## non-crystalline In–Ga–Zn oxide with [In]:[Ga]:[Zn] = 10:1:1, O atom (bonded to 3 In; 3.26 Å from the defect) at an O vacancy (charge 0; the missing O was bonded to 2 In and 1 Ga; nearest metals In at 1.7 Å, Ga at 1.8 Å, In at 2.6 Å, Zn at 3.7 Å and Ga at 3.8 Å)
r2SCAN meta-GGA results
remark: not checked against measurements; a learned potential made the glass; with the core hole its sign may differ
initial-state O 1s core-level shift (CLS) from the mean O binding energy in the defect-free film: -0.38 eV
initial-state ΔBE(O 1s) vs. the same atom without the defect: 0.24 eV

## bare (110) face of NiAl, N atom (bonded to 2 C and Hf, and to Al of the surface) of intact adsorbed HfCp(NMe2)3, 1.08 nm⁻² coverage
PBEsol ΔSCF on r2SCAN+rVV10 geometries results
remark: not checked against measurements; the hole is probably overscreened in this small cell
core-level N 1s binding-energy shift (relative to N bonded to 2 C and Hf in gaseous HfCp(NMe2)3, a mean over 3 such atoms, after adding the adsorbate-free surface's work function): 0.68 eV

## Co(CO)3(NO) adsorbed on Co/Si-terminated CoSi(100) precovered with 2.6 N(CH3)2 per nm², 1.17 nm² cell
rev-vdW-DF2 results
remark: a pose with a barely broken bond is lower; an adsorbed state may be short-lived; it may split as it lands
Bader charge on the adsorbate (net): -1.56 e
work function shift upon adsorption: 0.62 eV
ω_max of the adsorbate (harmonic): 2016 cm^-1

## non-crystalline Ga2O3, O atom (of a hydroxyl; neighbours Ga at 1.96 Å (which has 5 O), Ga at 2.05 Å (6 O), Ga at 2.14 Å (5 O); H at 0.992 Å; 0.99 Å from the defect) at interstitial H (charge +1; as a hydroxyl; nearest metals Ga at 2.4 Å, Ga at 2.4 Å, Ga at 2.5 Å, Ga at 2.5 Å and Ga at 2.6 Å)
HSE06 on r2SCAN geometries results
remark: such values missed their lab check; a learned potential made the glass
¹⁷O quadrupole coupling C_Q (eQV_zz/h): -4.21 MHz
EFG tensor asymmetry: 0.55

## hexagonal indium phosphide in P63mc, hexagonal wurtzite, tensile loading parallel to [10-10], cell otherwise free to deform
HSE06 on r2SCAN geometries results
remark: the same calculation in r2SCAN missed its lab check
estimated ideal tensile strength σ_ideal at the r2SCAN peak-stress strain: 12.5 GPa

## MoP in P-6m2, interstitial Mg
r2SCAN meta-GGA results
remark: not checked against measurements
heat of solution of Mg from bulk magnesium: 5.83 eV

## reaction Cu(hfac)2* → Cu(CF3C(O)CC(CF3)O)(hfac)* + H* on Al/Cu-terminated η2-CuAl(001) (axes b < c < a), hfac: hexafluoroacetylacetonate
optB88-vdW//rev-vdW-DF2 results
remark: this method puts whole depositions too far uphill
reaction energy E_rxn, non-interacting separate adsorbates: -0.26 eV

## substitutional N on an O site near the amorphous Al2O3/amorphous InGaZn4O7 interface, z = 0.3 Å into a-Al2O3 (z = 0 at interface 1), bonding neighbors: 1 Al, 1 Ga, 2 Zn
r2SCAN meta-GGA results
remark: one site in one model; includes a wider rearrangement of the stack; not converged with the cell's size; the same calculation in HSE06 missed its lab check
effective electron correlation energy, U_eff, of the defect in charge state 0: 0.36 eV

## bond-switching model of amorphous SiO2 at normal density, reaction Si-O + H2 → Si-H + H-O of one molecule with one Si-O bond, for cleavage of one 1.62 Å bond selected for a low transition-state energy, where the attacked Si has 4 O neighbors and the departing O has 2 Si neighbors, with an Si–O–Si angle of 122°
r2SCAN on r2SCAN+rVV10 geometries results
remark: not checked against measurements; the glass is a bond-switching model
energy of the pre-reaction complex relative to the gas-phase molecule and the bare glass: -0.02 eV

## product complex of the gas-phase oxygen transfer IrCp + N2O → IrOCp + N2, on the triplet surface
PW6B95-D3(BJ)//ωB97X-D3(BJ) results
remark: not checked against measurements; strong spin-orbit coupling is left out
ΔH_298 with respect to the isolated reactants: -353.9 kJ/mol

## MeOH adsorbed on diamond(111), with one H on each top C atom, molecular adsorbate, areal density 1.14 nm⁻²
RPBE-D3//r2SCAN+rVV10 results
remark: not checked against measurements
electronic adsorption energy ΔE_ads, exothermic negative: -0.18 eV

## zinc-blende GaP in F-43m, O on P's site next to Te on P's site, charge +1, spin 1/2, about C1 symmetry, nucleus: Ga with 1 O at 1.95 Å, 2 P at 2.34 to 2.37 Å and 1 Te at 2.67 Å, 3.76 Å from the atom with the most spin
HSE06 hybrid DFT results
remark: this charge is never the stable one
Voronoi atomic spin population ρ: 0.035 electrons
spin-up minus spin-down s occupation in the atom's PAW sphere: 0.007 electrons
l = 1 component of the spin population in the atom's PAW sphere: 0.011 electrons
d contribution to the site's PAW-sphere spin magnetisation: 0.001 electrons

## wurtzite aluminum nitride, Si_Al-N_i pair, charge +1, Cs symmetry, atom: the defect's Si, with 4 N as neighbours
r2SCAN meta-GGA results
on-site IFC along the stiffest principal axis (rest of the lattice fixed): 42.3 eV/Å²
self-force constant along the middle principal axis with the rest of the lattice frozen: 34.2 eV/Å²
smallest eigenvalue of the on-site force-constant matrix with all other atoms held fixed: 30.6 eV/Å²

## hexagonal lanthanum oxide in P-3m1, Hf_La-Y_La pair, charge +1, on the O site with 4 La at 2.37 to 2.45 Å, atom: Hf with 6 O at 2.10 to 2.17 Å, part of the defect
r2SCAN meta-GGA results
ground-state Bader charge of Hf: 2.60 e

## amorphous HfO2 with 6.7 OH per nm², N atom (bonded to 2 C and Mo; one of 2 alike) of intact adsorbed Mo(NMe2)4, coverage 0.84 per nm²
HSE06 ΔSCF on r2SCAN+rVV10 geometries results
remark: not checked against measurements; one small patch, and a learned potential made the glass; a lower magnetic state wasn't used; at best metastable, as a reacted form is lower
N 1s ΔE_B vs. gas-phase Mo(NMe2)4 N bonded to 2 C and Mo: -0.59 eV

## the reactant complex of the gas-phase protolysis RhF6 + PH3 → Rh(PH2)F5 + HF, quartet
r2SCAN-D4//ωB97X-D3(BJ) results
remark: not checked against measurements
ΔH_298 with respect to the isolated reactants: -79.7 kJ/mol